Simulation summary

Ge1 Se6 Sn2, sheet by r²SCAN (remark: doubtful: it includes the strain energy of another functional's geometry) → ΔH<sub>f</sub> -0.31 eV/atom
C2 Si1 Zr1 (space group P6<sub>3</sub>mc), Ta on the Zr site, 1 of 8 replaced by HSE06 → calculated maximum bandgap in the neighbourhood of the Fermi energy 0.944 eV, calculated HOMO-LUMO energy gap ΔE<sub>HL</sub> 0.000 eV
Co2 Cu1 Ni1(100) surface (space group I4/mmm), 3.4 Å slab by PBEsol → net spin moment 1.07 μB per atom
ordered Sn<sub>1.5</sub>Ge<sub>0.5</sub>HfN<sub>4</sub> (space group Pm) by PBEsol → conduction-band effective mass 0.24 m0